DFT results

Formula & System & Theory & Remark & Energy of the transition state less that on the clean surface, both relative to the gas [eV] \\
\hline
reaction AlH3(N(CH3)3)* → AlH3* + N(CH3)3* on Al/Ni-terminated NiAl(110) precovered with 2.1 PF3 per nm² & slab cell with a surface area of 0.94 nm² & optB88-vdW//rev-vdW-DF2 & the same calculation in rev-vdW-DF2 missed its lab check on clean surfaces' barriers; only an estimate, as no saddle converged; the clean surface's value is doubtful & -0.18 \\
reaction Si2H6* → 2 SiH3* on Si-terminated CoSi2(111) precovered with 1.3 iPr-amd per nm² & 1.49 nm² cell, iPr-amd: N,N'-diisopropylacetamidinate & r2SCAN+rVV10//rev-vdW-DF2 & the same calculation in rev-vdW-DF2 missed its lab check on clean surfaces' barriers; the clean surface's cell may differ in width & 0.23 \\
the reaction CH3CH(CH3)OH* → CH3CH(CH2)OH* + H* on Rh(111) precovered with 2.5 Me-amd per nm² & 1.57 nm² cell, Me-amd: N,N'-dimethylacetamidinate & rev-vdW-DF2 & this method missed its lab check on clean surfaces' barriers; it binds differently on the clean surface; the clean surface's cell may differ in width & 0.11 \\
CH3OH(a) → CH3O(a) + H(a) on the Mo(110) surface with a preadsorbed chlorine density of 8.9 atoms/nm² & slab cell with a surface area of 1.12 nm² & rev-vdW-DF2 & this method missed its lab check on clean surfaces' barriers; it binds differently on the clean surface & 1.14 \\
reaction (CH3)2NNH2* → N(CH3)2* + NH2* on Ir(111) precovered with 2.5 Me-amd per nm² & 1.61 nm² cell, Me-amd: N,N'-dimethylacetamidinate & optB88-vdW//rev-vdW-DF2 & the same calculation in rev-vdW-DF2 missed its lab check on clean surfaces' barriers; the clean surface's cell may differ in width & 0.76 \\
the reaction Al(CH3)3* → Al(CH3)2* + CH3* on Al-terminated Al3Ta(110) precovered with 5.7 I per nm² & 1.4 nm² cell & optB88-vdW//rev-vdW-DF2 & the same calculation in rev-vdW-DF2 missed its lab check on clean surfaces' barriers; only an estimate, as no saddle converged; it binds differently on the clean surface; the clean surface's value is doubtful & 0.42 \\
the reaction SiCl4* → SiCl3* + Cl* on Ru/Si-terminated CsCl-type RuSi(110) precovered with 14.4 Si per nm² & 0.97 nm² cell & rev-vdW-DF2 & this method missed its lab check on clean surfaces' barriers; DFT didn't follow the whole path; the clean surface's value is doubtful; it binds differently on the clean surface & 0.19 \\
breakdown of SiH(CH3)3* into SiH(CH3)2* and CH3* on an Ru(0001) surface carrying a preadsorbed O layer of 9.8 atoms per nm² & slab cell with a surface area of 1.02 nm² & rev-vdW-DF2 & this method missed its lab check on clean surfaces' barriers; the barrier may be too high, as the path starts above the reactants' lowest state; the layer rearranges into a higher form than its reference, and a lower one may exist; DFT didn't follow the whole path; the clean surface's value is doubtful & -0.13 \\
Cl loss from Al(CH3)2Cl* to give Al(CH3)2* and Cl* on the Al-terminated (100) facet of RuAl already carrying 16.7 O adatoms per nm² & slab cell with a surface area of 1.07 nm² & r2SCAN+rVV10//rev-vdW-DF2 & the same calculation in rev-vdW-DF2 missed its lab check on clean surfaces' barriers; the layer has a lower arrangement that the search missed; the surface itself rearranges; counts from the reactant's rearranged layer; it binds differently on the clean surface & -1.40 \\
dissociation of SiH3N(CH3)2* into N(CH3)2* and SiH3* on the Co/Si-terminated CoSi(100) surface precovered with 13.7 Si atoms per nm² & slab cell with a surface area of 1.17 nm² & optB88-vdW//rev-vdW-DF2 & the same calculation in rev-vdW-DF2 missed its lab check on clean surfaces' barriers; it binds differently on the clean surface & 0.41 \\
reaction TiCpCl3* → TiCpCl2* + Cl* on Al-terminated γ-TiAl(110) precovered with 5.8 C2H5 per nm² & slab cell with a surface area of 1.37 nm² & optB88-vdW//rev-vdW-DF2 & the same calculation in rev-vdW-DF2 missed its lab check on clean surfaces' barriers; the surface itself rearranges; the layer rearranges into a higher form than its reference, and a lower one may exist; may include a further rebuilding of the surface; a lower path, on which other bonds change too, may exist; it binds differently on the clean surface; the clean surface's value is doubtful & 1.85 \\
scission of Ti(C6H6)2* into Ti(C6H6)* and C6H6* on Si-terminated TiSi2 (111) in the C54 structure, precovered with 8.8 silicon atoms per nm² & slab cell with a surface area of 1.82 nm² & optB88-vdW//rev-vdW-DF2 & the same calculation in rev-vdW-DF2 missed its lab check on clean surfaces' barriers; the search may have missed a lower arrangement of the layer; DFT didn't follow the whole path; the clean surface's value is doubtful & -0.84 \\
AlH(CH3)2(ads) → AlH(CH3)(ads) + CH3(ads) on RhAl(110) (Al/Rh termination, Al precoverage 15.8 nm⁻²) & slab cell with a surface area of 1.01 nm² & RPBE//rev-vdW-DF2 & the surface itself rearranges; the clean surface's value is doubtful & 0.53 \\
step MoBr4* + H* -> MoBr3* + HBr* on Si-terminated tetragonal MoSi2(112) at 7.3 H per nm² precoverage & slab cell with a surface area of 1.24 nm² & RPBE//rev-vdW-DF2 & the layer rearranges into a higher form than its reference, and a lower one may exist; only an estimate, as no saddle converged; the clean surface's value is doubtful & 2.03 \\
reaction AlH(CH3)2* → AlH(CH3)* + CH3* on Al/Sc-terminated Al3Sc(111) precovered with 2.5 Me-amd per nm² & 2.03 nm² cell, Me-amd: N,N'-dimethylacetamidinate & RPBE//rev-vdW-DF2 & the barrier may be too high, as the path starts above the reactants' lowest state; the surface itself rearranges; the layer rearranges into a higher form than its reference, and a lower one may exist; the clean surface's cell may differ in width; the top lies below the separated reactants or products & 0.22 \\
reaction Rh(CH2CHCH2)(CO)* → Rh(CH2CHCH2)* + CO* on Si-terminated MnP-type RhSi(011) (axes b < a < c) precovered with 6.3 Cl per nm² & slab cell with a surface area of 1.58 nm² & rev-vdW-DF2 & this method missed its lab check on clean surfaces' barriers; the barrier may be far too high, as the path may not begin at the reactant's lowest pose; it binds differently on the clean surface; the clean surface's value is doubtful & 0.03 \\